{"formula": "a-SiO₂ with 4.1 F/nm²", "case": "etch step (*O)3SiF + H(g) → (*O)2SiHF + *O• (H• breaking the Si-O back bond, from the Si side), Si site, starting bonds (Å): F 1.56, O 1.61, O 1.62, O 1.63, cell 1.45 nm²", "xc": "r²SCAN+rVV10", "remark": "one patch of a glass that a learned potential made; one site of one small amorphous model; the surface is metastable, as it has a lower form", "length of the newly formed Si-H bond in the product [Å]": 1.46}
{"formula": "(110)-oriented silicon in which every top surface atom carries one H atom", "case": "etch step (*Si)Si(OH)3 + HF(g) → *SiH + SiF(OH)3(g) (HF breaking the last Si-Si back bond; once the site has reacted with 2 H2O), 1.25 nm² surface cell", "xc": "r²SCAN+rVV10", "remark": "may include the relief of strain in an etched pit", "length of the newly formed Si–H bond in the product [Å]": 1.49}